{"compound": "Mg3Pt4Al7", "space_group": "C2/m", "method": "r²SCAN", "n(Pt 5d) per atom summed over filled states": 9.2, "centroid of the occupied Pt 5d PDOS (EF = 0) [eV]": -4.33, "n(Al 3p) per atom summed over filled states": 2.4, "centroid of the occupied Al 3p PDOS (EF = 0) [eV]": -4.03}
{"compound": "Li2MgW2O8", "space_group": "P-1", "method": "r²SCAN", "n(W 5d) per atom summed over filled states": 3.1, "VBM-referenced center of mass of the occupied W 5d partial DOS [eV]": -4.08, "n(O 2p) per atom summed over filled states": 5.0, "VBM-referenced center of mass of the occupied O 2p partial DOS [eV]": -2.32}
{"compound": "Pd2NbIn", "space_group": "P4/mmm", "method": "r²SCAN", "real part of the dielectric function at 633 nm": -5.3, "imaginary dielectric function ε2(633 nm)": 15}
{"compound": "LiTlBaCl4", "space_group": "P21/m", "method": "r2SCAN+rVV10", "n(Tl 6s) per atom summed over filled states": 2.0, "VBM-referenced center of mass of the occupied Tl 6s partial DOS [eV]": -2.64, "n(Tl 6p) per atom summed over filled states": 0.7, "n(Ba 5p) per atom summed over filled states": 6.0, "VBM-referenced center of mass of the occupied Ba 5p partial DOS [eV]": -10.79, "n(Cl 3p) per atom summed over filled states": 5.7}